- fergusonite gadolinium orthotantalate(1 1 0) (space group C2/c), 4.8 Å film: DFT-PBEsol net magnetic moment 1.2 μB per atom
- Co3Pd (space group P63/mmc): DFT-PBEsol (remark: without LO-TO splitting) highest zone-center phonon frequency 280 cm⁻¹
- VSnS2Se2 (space group Pm), Bi substituting for Sn (next to 1 S and 5 Se), 25% Bi: r2SCAN+D3(BJ) density of states within about 0.4 eV of the Fermi level 0.407 states/eV per atom, spin polarisation near the Fermi level 54.21 %, net spin moment of the cell 3.528 μB, largest spin moment on one atom 1.267 μB
- CsMgNaO₂ (space group C2/c): MACE-MPA-0 (machine-learned potential) (remark: without LO-TO splitting) highest zone-center phonon frequency 496 cm⁻¹
- Nb₂ScTa₆ (space group Immm): PET-OMAD-S (machine-learned potential) transverse speed of sound in a polycrystal 1.192 km/s, elastic Debye temperature 153.9 K
- Mo₃V₁₃ (space group Amm2), neutral Mo vacancy (Vac_Mo) (next to 3 Mo and 11 V), 32-atom cell, Mo-rich: DFT-PBEsol formation energy 3.1 eV
- GaNiV(1 1 0) (space group I4mm), 7.5 Å film: r2SCAN+rVV10 surface energy 2.2 J/m²
- Ca2MgCu2 (space group P-3m1): HSE12 density of states within about 0.4 eV of the Fermi level 0.540 states/eV per atom
- ordered Hf₀.₅Ti₀.₅SiO₄ (space group Imm2): DFT-r2SCAN formation energy -3.1 eV per atom
- In4P3As (space group P3m1), (11-20) surface, 6.3 Å film: SOGGA calculated smallest direct gap 1.248 eV
- ordered Ga₀.₈Al₀.₂P₀.₈As₀.₂(1 0 0) (space group I4̄m2), 3.9 Å film: DFT-PBEsol surface energy 0.7 J/m²
- B₃GaN₃P(112̄0) (space group P3m1), 4.3 Å film: HSE12s ionization potential 5.5 eV